Computed values

diamond cubic Si [Fd-3m, no. 227] was studied in GW (G₀W₀@PBE), where its calculated direct band gap equals 3.210 eV. Experimentally, it has a smallest direct gap of 3.48 eV.

hexagonal CoRh [P-6m2, no. 187] was studied in PW91 (remark: doubtful: it includes the strain energy of another functional's geometry), where its E_form equals 0.09 eV per atom.

orthorhombic AuBrCuI [Pmm2, no. 25] (1.5 GPa) was studied in PBEsol, where its V/N equals 26.3 Å³ per atom.

monoclinic GaIn2Sb3 [Cm, no. 8] was studied in HSEsol (remark: doubtful: the step to a band edge, which was taken from another method's bands, may not hold here), where its calculated bandgap energy equals 0.00 eV.

Within PBE+D3, monoclinic Al3As2Ga2P3 [Cm, no. 8] (-4.5% (100) biaxial strain, out-of-plane dimension fixed) is found to have an orientationally averaged effective hole mass (harmonic average) of 0.267 m_e.

cubic AsCa3Cl3 [Pm-3m, no. 221] was studied in PET-MAD-S 1.6 (machine-learned potential), where its E_form equals -2.32 eV per atom.

Within PBEsol, orthorhombic FeGeSi [Cmmm, no. 65] (-3% biaxial strain parallel to (001)) is found to have a V/N of 12.4 Å³ per atom.

Within r2SCAN, an ultrathin sheet of MoSe4W is found to have a valence band maximum below the vacuum level of 5.32 eV.

AuScSe2 [P3m1] (+2.4% biaxial strain in the (11-20) plane, other dimensions held) was studied in PET-OMAD-S (machine-learned potential) (remark: without LO-TO splitting), where its top zone-centre optical mode equals 292 cm-1.

Y2MnAlO6 [R-3] was studied in PBE, where its E_form equals -2.91 eV per atom.

Within PBEsol, rhombohedral GeTe (+1.6% biaxial strain parallel to (0001)) is found to have a softest optical mode frequency at q = 0 (negative if unstable) of 55.00 cm-1.

Within MACE-MPA-0 (machine-learned potential), InGaAlP3 [P3m1] is found to have a V/N of 22.7 Å³ per atom.

monoclinic O10Ta3V [Pm, no. 6] (-2% uniaxial deformation along [100]) was studied in r2SCAN, where its calculated direct band gap equals 1.903 eV.

Within PBEsol, monoclinic InN4Sc2Y [P2/m, no. 10] (remark: without LO-TO splitting) is found to have a top zone-centre optical mode of 610 cm-1.

Within PBE, cubic HgLi2Mg [Fm-3m, no. 225] is found to have a calculated bandgap energy of 0.00 eV.

Within rev-vdW-DF2, trigonal As2Ge2Te5 [P-3m1, no. 164] is found to have a lattice parameter a of 4.150 Å, a cell length c of 16.65 Å, a mass density of 6.240 g cm⁻³, a mean nearest-neighbor separation of 2.916 Å, a shortest bond length from Ge to its first coordination sphere of 2.958 Å and a distance from Ge to its farthest first-shell neighbor of 2.982 Å. Experimentally, it has a = 4.084, c = 17.01 Å (trigonal) and a density of 6.3 g/cm³ (trigonal, X-ray density).